{"formula": "(10-12) Ba1 Ni1 P1 surface", "sg": "P63/mmc, No. 194", "case": "spin-unpolarized", "xc": "DFT (PBE)", "specific surface energy [J/m²]": 0.62}
{"formula": "LiMgPdSb", "sg": "F-43m", "case": "(110) surface", "xc": "r²SCAN+rVV10", "specific surface energy [J/m²]": 0.66}